Calculated properties

Calculations on the reaction N-H* + AlMe2(OiPr) → N-AlMe(OiPr)* + CH4 (first ligand exchange) on Si(100)-2×1 slab with one NH2 on every dimer atom on one side of the row and one H on every dimer atom on the other (1.18 nm² cell) with r2SCAN+rVV10 (remark: not checked against measurements) yield an adsorption energy before reaction (negative if bound) of -1.61 eV, a reaction energy (from the separated reactants to the separated products) of -1.41 eV, a reaction energy (from the separated reactants to the separated products, at the best site found) of -2.28 eV, a reaction energy (from the separated reactants to the adsorbed products, before desorption) of -1.62 eV and a desorption energy of the gaseous product of 0.22 eV.